Simulation summary

Formula & Space group & Case & Functional & Remark & Result \\
\hline
cleavage of the Nb-N bond by aqueous F⁻ in the NbO(OH)2-NHNbO(OH)2 cluster model of an oxidized Nb nitride surface & - & with 3 extra explicit water molecules and 1 M etchant, route where the new group first attaches to the metal & ωB97M-V/C-PCM//B3LYP-D4 & this method missed its lab check; the vibrations don't confirm a saddle; includes the metal's uptake of water; the metal may hold too few waters; forms with a further bridge, which can be much lower, were left out & ΔG(isolated reactants → transition state 2) for cleavage of the Nb–N bond at 25 °C -68.0 kJ mol⁻¹ \\
TiSi2 & #63 & off-center substitutional Pt at the Ti site & RPBE & not checked against measurements & E_f − E_f,min for Pt sites, Ti-rich limit bounded by zero native defect formation energy 3.54 eV; E_f − E_f,min for Pt sites, Si-rich limit bounded by zero native defect formation energy 0.26 eV; E_f − E_f,min for Pt sites at mid-range chemical potentials 1.90 eV \\
isolated neutral Mg–Tl atom pair & - & lowest-energy electronic solution found, vs. two non-interacting atoms & scalar-relativistic LDA & not checked against measurements & interaction potential at an internuclear distance of 0.25 Å 9181.8 eV; interaction potential at an internuclear distance of 0.3 Å 5896.7 eV; interaction potential at an internuclear distance of 0.35 Å 3980.5 eV; interaction potential at an internuclear distance of 0.4 Å 2786.2 eV; interaction potential at an internuclear distance of 0.45 Å 1994.7 eV; interaction potential at an internuclear distance of 0.5 Å 1450.9 eV \\
methylated amorphous SiO2 (a model of SiOCH), with 2.8 Si-CH3 and 1.4 OH per nm², carrying the product of Ru(chd)(CO)3 → Ru(chd)(CO)2* + CO & - & reaction Ru(chd)(CO)2* + H2 → RuH(CO)2(chd·H)* (and then RuC8H10O2 leaves to the gas), 1.45 nm² cell & optB88-vdW//r2SCAN+rVV10 & not checked against measurements; one patch of a glass that a learned potential made; the slab may have a lower form & reaction barrier from the adsorbed state 0.52 eV; ETS − E(separated reactants) 0.40 eV; max ΔE‡ from a minimum on the path 0.67 eV; reaction energy to the adsorbed products, relative to the separated reactants -0.45 eV; ΔE, separated reactants → separated products 0.37 eV; energy cost of desorbing the volatile by-product 0.82 eV \\
F-adsorbed Cu(110) (θ = 2.8 F/nm², initially adsorbate-free surface) & - & reaction F(g) → F(surface), in-plane supercell area: 0.72 nm2 & RPBE//r2SCAN+rVV10 & r2SCAN+rVV10 missed its lab check & mean ΔE_rxn from zero up to this coverage -3.85 eV \\
β-Si3N4 & - & H_i center, spin magnetic moments of 1 and 0 μB in charge states 0 and -1, respectively, metastable in charge state 0 & DD-r2SCAN + one-dimensional multiphonon theory with HSE06 coupling & one charge is never the lowest (negative U); from an extrapolated curve; near or past the s-wave limit, so it only shows fast capture; such values missed their lab check badly, and real capture can be far faster & hole-capture cross section of the -1 charge state at room temperature, direct multiphonon process 1.7e-14 cm² \\
amorphous ternary oxide containing indium and zinc in a mole ratio of 1 to 1 & - & H atom (neighbours Zn at 1.65 Å (which has 3 O), In at 1.94 Å (5 O); nearest O at 2.43 and 2.53 Å) at interstitial H (charge -1; as H on metal; nearest metals Zn at 1.6 Å, In at 1.9 Å, Zn at 2.4 Å, Zn at 2.7 Å and In at 2.8 Å) & r²SCAN & such values missed their lab check, which had only other elements; a learned potential made the glass; usually not the lowest form at this charge & ²H quadrupole coupling C_Q (eQV_zz/h) 0.048 MHz; ηQ 0.54 \\
fcc Ir(110) roughened by a half-monolayer strip of its own atoms between two straight steps & - & step edges separated by terraces of approximately 15.4 Å, cell area in the surface plane 84 Å² & PBEsol + Boltzmann transport & the same calculation in r2SCAN missed its lab check & drift-momentum loss fraction 1 − p on electron scattering (specular = 0) 0.678; ⟨Δρ·d⟩ per surface, average over current directions, thick film 4.71 μΩ cm nm; thick-film resistivity increase times thickness per surface for current along [1-10], parallel to the steps 3.16 μΩ cm nm; thick-film resistivity increase times thickness per surface for current along [001], perpendicular to the steps 6.24 μΩ cm nm \\
TiCl4 adsorbed on clean cubic TaN(100) (distorted) & - & molecularly adsorbed at 0.65 per nm² & rev-vdW-DF2 & the same calculation in r2SCAN+rVV10 missed its lab check; the thin slab distorts; the surface is metastable, as it has a lower form & adsorption energy E_ads (negative = exothermic) -4.71 eV \\
the reaction hfac* + HI* → Hhfac* + I* on Ru(0001) & - & Hhfac: hexafluoroacetylacetone (enol), hfac: hexafluoroacetylacetonate & rev-vdW-DF2 & - & I-H bond length in the transition state (breaking bond) 1.70 Å; d(O–H) at the transition state for the incipient bond 2.06 Å; magnitude of the imaginary frequency at the transition state in the rigid-slab approximation 38 cm^-1; net Bader charge on the adsorbate in the activated complex -1.27 e; ZPE correction to Ea,fwd 0.00 eV \\
substitutional Cl at a top-layer Al site of the Al-terminated Al$_3$Ti(110) surface & - & Cl displaced from the lattice site after relaxation & r2SCAN+rVV10 on rescaled rev-vdW-DF2 geometries & the same calculation in rev-vdW-DF2 missed its lab check on pure metals & Cl_Al defect formation energy with chemical potentials fixed by gas-phase HCl minus ½ H2 for Cl and the elemental solid for Al -0.44 eV; segregation energy ΔE_seg referenced to a like site 5.4 Å beneath the surface (negative values favour this site) -2.97 eV \\
NbOI2-type NbOCl2 monolayer & - & εxx = εyy = -4%, non-polar configuration with a and b of the polar phase & GGA-PBEsol & not checked against measurements; it has no polar well & total energy with respect to the polar structure 0.0 meV per 8-atom cell \\
nitrogen incorporated in place of oxygen in an amorphous Ga-Zn-O network (Ga-to-Zn ratio of 1 to 5) & - & net charge 0, N-Zn bond distances: 1.85/1.92/1.96 Å & r²SCAN & a learned potential made the glass & Bader effective charge of that N -1.13 e \\
the reactant complex of the gas-phase abstraction Pt(CH3)2(cod) + Cl → Pt(CH2)(CH3)(cod) + HCl & - & doublet; cod: 1,5-cyclooctadiene & ωB97X-D3(BJ) & - & carbon–hydrogen distance for the bond that the reaction cleaves 1.10 Å; Mayer bond index of the C-H bond that the reaction cleaves 0.94; r(Cl–H) for the bond made in the reaction 2.91 Å; Mayer bond order of the new Cl–H bond made by the reaction 0.00 \\
In-Ga-Zn oxide (amorphous, 1:1:2 metal atomic ratio) & - & Zn atom (neighbours O at 1.93, 1.94, 1.97 and 2.33 Å; nearest metal Zn at 2.59 Å; 2.06 Å from the defect) at an O vacancy (charge +1; the missing O was bonded to 1 Ga and 3 Zn; nearest metals Ga at 1.8 Å, Zn at 2.1 Å, Zn at 2.2 Å, Zn at 2.2 Å and In at 2.9 Å) & LAK on r2SCAN geometries & not checked against measurements; a learned potential made the glass; it may ionize in a larger cell; the isotropic part lacks core polarization; this form is never the stable one in HSE06 & a_iso(⁶⁷Zn) 39.4 MHz; principal ⁶⁷Zn hyperfine coupling constant of smallest magnitude 36.0 MHz; intermediate-magnitude principal component of the zinc-67 hyperfine interaction 36.6 MHz; ⁶⁷Zn hyperfine principal value (largest in magnitude) 45.7 MHz \\
alpha-GaN & - & H_i–P_N, charge 0, spin 1/2, about Cs symmetry, nucleus: Ga with 3 N at 1.93 to 1.94 Å and 1 P at 2.27 Å, 3.95 Å from the atom with the most spin & r2SCAN on HSE06 geometries & this charge is never the stable one; the isotropic part lacks core polarization; in a test radical the isotropic part was over 25% off the all-electron value & A_iso(⁶⁹Ga) 689 MHz; anisotropic part (A∥ − a_iso)/2 of the ⁶⁹Ga hyperfine interaction 47.4 MHz \\
Si2Cl6/O-terminated TiN(111), O filling the next N layer, one in three O bearing H & - & molecularly adsorbed at 1.08 per nm² & vdW-DF2 & not checked against measurements; an idealized termination & adsorption energy E_ads (negative = exothermic) -0.65 eV \\
amorphous In-Ga-Zn oxide (In:Ga:Zn = 1:1:4) & - & Zn atom (bonded to 4 O; to 5 O without the defect; 2.42 Å from the defect) at an O vacancy (charge 0; the missing O was bonded to 2 In and 2 Zn; nearest metals In at 1.8 Å, In at 2.2 Å, Zn at 2.4 Å, Zn at 3.0 Å and Zn at 3.4 Å) & HSE06 on r2SCAN geometries & such values missed their lab check; a learned potential made the glass; it may ionize in a larger cell; the sign means little, as η is near 1 & ⁶⁷Zn quadrupole coupling C_Q (eQV_zz/h) -14.3 MHz \\
isolated neutral Li–Tl atom pair & - & lowest-energy electronic solution found, vs. two non-interacting atoms & scalar-relativistic Hartree-Fock & not checked against measurements & interaction potential at an internuclear distance of 0.125 Å 9961.7 eV; interaction potential at an internuclear distance of 0.15 Å 7067.0 eV; interaction potential at an internuclear distance of 0.2 Å 3924.7 eV; interaction potential at an internuclear distance of 0.25 Å 2427.1 eV; interaction potential at an internuclear distance of 0.3 Å 1609.6 eV; interaction potential at an internuclear distance of 0.35 Å 1108.1 eV \\
phosphorus-doped oxide (PSG) with 1 P per 8 Si (Si32P4O74 cell) & - & for a set of 5 structural models, each with 110 atoms & PBE0-D3(BJ) on r2SCAN+rVV10 geometries & the glass is a bond-switching model & theoretical median band gap Eg at Γ (band tails included) 7.79 eV \\
Si–N bond cleavage by aqueous HF2⁻ in the silicon nitride cluster model Si(NH2)3-NH2 & - & 3 additional explicit water molecules, 1 M etchant, associative pathway, not the lowest path found & r2SCAN-D4/SMD//B3LYP-D4 & this method missed its lab check; ωB97M-V's Si-N barriers are far below those from measured etch rates & ΔG‡(25 °C, largest rise from reactants or any earlier minimum) 32.2 kJ mol⁻¹ \\
amorphous In-Ga-Zn oxide (In:Ga:Zn = 2:3:1) & - & O atom (neighbours Ga at 1.83 Å (which has 4 O), Ga at 1.96 Å (4 O), Ga at 2.00 Å (5 O); 2.84 Å from the defect) at an O vacancy (charge +1; the missing O was bonded to 1 In and 2 Ga; nearest metals Ga at 1.9 Å, In at 2.6 Å, Ga at 2.8 Å, In at 3.2 Å and Ga at 3.5 Å) & LAK on r2SCAN geometries & not checked against measurements; a learned potential made the glass; it may ionize in a larger cell; this form is never the stable one in HSE06 & one-third of the trace of the ¹⁷O hyperfine tensor -86.0 MHz; oxygen-17 principal hyperfine parameter A of smallest magnitude -79.0 MHz; intermediate-magnitude ¹⁷O A-tensor principal component -79.0 MHz; ¹⁷O hyperfine coupling Azz (largest-magnitude principal value) -101 MHz \\
Zr5Pb3Te & #193 & r2SCAN lattice parameters and atomic positions & HSE06 + Boltzmann transport with a constant relaxation time & the same calculation in r2SCAN missed its lab check on Hall coefficients for a constant mean free path & ordinary Hall coefficient R0 at 295 K in a weak field parallel to a (negative for electron-like carriers) 31.1 ×10⁻¹⁰ m³/C; normal Hall coefficient at 295 K in a weak magnetic field parallel to c (negative for n-type conduction) -22.2 ×10⁻¹⁰ m³/C; direction-averaged ordinary low-field Hall coefficient RH at 295 K (negative for electrons) 13.3 ×10⁻¹⁰ m³/C \\
the gas-phase ion-pair formation e⁻ + AlBr3(C2H4) → AlBr3⁻ + C2H4⁺ + e⁻ & - & - & r2SCAN-D4//ωB97X-D3(BJ) & not checked against measurements & thermochemical reaction threshold ΔE(0 K) 9.04 eV \\
Al3Ir & #194 & single-crystalline, specularity parameter p = 0, average over crystal orientations & r2SCAN + a Boltzmann size-effect model & not checked against measurements; its bulk resistivity comes from a calculation that missed its lab check; the lattice has imaginary phonons at 295 K in one or more functionals & electrical resistivity as a 5 nm thin film at 295 K 64.4 μΩ·cm; electrical resistivity as a 10 nm thin film at 295 K 47.5 μΩ·cm; electrical resistivity as a 20 nm thin film at 295 K 37.4 μΩ·cm; electrical resistivity as a 50 nm thin film at 295 K 30.6 μΩ·cm \\
interstitial C at the coincidence interface of tetragonal MoSi2(110) with N-terminated TiN(111) & - & one solute atom per 0.71 nm², matched at 4:9 surface cells, rotated by 0.1°, TiN strained by 0.9% and 0.6% & RPBE & the same calculation in r2SCAN missed its lab check; an idealized interface, with no sites tried inside the TiN; the fracture surfaces are metastable & Rice-Wang ΔW_sep per solute, solute retained on the cleaved TiN surface (< 0 embrittling) -0.31 eV \\
β-Ga2O3 & C2/m & Al on Ga's site, tetrahedral Ga site, neutral, 1e20 defects/cm³, 300 K, relaxation-time approximation & PBEsol (partly with r2SCAN force constants) + T-matrix and Boltzmann transport & the same calculation in r2SCAN missed its lab check & cut-off frequency below which phonon modes account for 50% of the lattice heat conduction 2.2 THz; phonon MFP Λ at κ_cum/κL = 50% 78 nm \\
transition state of the gas-phase ligand exchange NiCp2 + AlCl3 → NiCpCl + AlCpCl2 & - & triplet pathway, step 1 of 2 & ωB97X-D3(BJ) & - & modulus of the imaginary frequency ω‡ 78 cm^-1; net Hirshfeld charge on the first reactant moiety 0.34 e; net unpaired spin population on the atoms from the first reactant 1.97 \\
Ge & Fd-3m & Sn on Ge's site at the 90° Shockley partial, Burgers vector 1/6⟨112⟩, line along ⟨110⟩, glide plane (111), core structure: glide set, with the double-period reconstruction, one defect per 16.1 Å of line & r²SCAN & this method missed its lab check in Si & Eb to the dislocation (q = 0, Eb > 0 attractive) 0.36 eV \\
4H-SiC & - & Ir_Si center, at a hexagonal (h) Si lattice site, total spin moment 0 μB in the +1 charge state and 1 μB in the 0 charge state & r²SCAN & from an extrapolated curve; such barriers missed their lab check, and real ones can be far lower & classical electron trapping barrier from configuration-coordinate potential energy curves, defect charge +1 before capture 0.70 eV \\
otherwise clean silicon (001)-2×1 surface with one phosphorus atom just beneath the site & - & reaction SiH2* → SiH* + H* (decomposition of an adsorbed fragment; the group's H moves to a surface Si atom that is two bonds from its site) bridging the two atoms of one dimer (Si and Si), 2.36 nm² simulation cell & transition-state theory on r2SCAN+rVV10 & this method missed its lab check on barriers & lg(k/s⁻¹) at 400 °C 8.1; lg(k/s⁻¹) at 600 °C 9.2; lg(k/s⁻¹) at 800 °C 9.9; lg(k/s⁻¹) at 1000 °C 10.4 \\
RhGa3 & P42/mnm & r2SCAN structure & LAK & - & ρ₀λ product along a (constant mean free path approximation) 83.9 ×10⁻¹⁶ Ω m²; c-axis ρ₀λ figure of merit in the constant-mean-free-path approximation 44.8 ×10⁻¹⁶ Ω m²; resistivity × mean free path (constant MFP, based on direction-averaged conductivity) 65.0 ×10⁻¹⁶ Ω m² \\